First-principles data

formula; symmetry; system; functional; remark; result
Ruddlesden-Popper Ba2ZrO4; -; tantalum substitutional on zirconium (Ta(Zr)), substituted fraction x = 1/5; DFT (LDA); doubtful; "net μ_spin per cell 0.000 μB; maximum spin magnetic moment on a single atom 0.000 μB"
spinel GeCu2O4; I4_1/amd, no. 141; manganese substitutional on copper (Mn(Cu)), substituted fraction x = 1/8; r2SCAN+rVV10; not the ground state; "net μ_spin per cell 10 μB; maximum spin magnetic moment on a single atom 3.426 μB"
ScGeNbO6; P4_2nm, no. 102; tin substitutional on niobium (Sn(Nb)), substituted fraction x = 1/4; hybrid DFT (HSE06); -; "calculated widest DOS gap near the Fermi level EF 3.569 eV; calculated gap between the highest occupied and lowest unoccupied levels 0.000 eV"
(10-11) corundum-type vanadium sesquioxide surface; R-3c, no. 167; 6.0 Å thick; r2SCAN+D3(BJ); -; ionization potential 4.13 eV
(001) YbPtGe surface; Pnma, no. 62; 7.4 Å thick; DFT (r2SCAN); -; electron work function 3.06 eV
(010) W6Mo surface; Fmmm, no. 69; 8.9 Å thick; DFT (r2SCAN); doubtful; density of states N(E) averaged over approximately EF ± 0.2 eV 0.741 states/eV per atom
ditungsten boride; I4/mcm, no. 140; bismuth substitutional on tungsten (Bi(W)), substituted fraction x = 1/16; r2SCAN+SOC; -; substitution energy 5.87 eV
Cd4SeSTe2; I-4, no. 82; -; N12-SX; doubtful: it includes the strain energy of another functional's geometry; mixing energy relative to Cd2SeTe and Cd2STe in the I-42d structure 0.651 meV atom⁻¹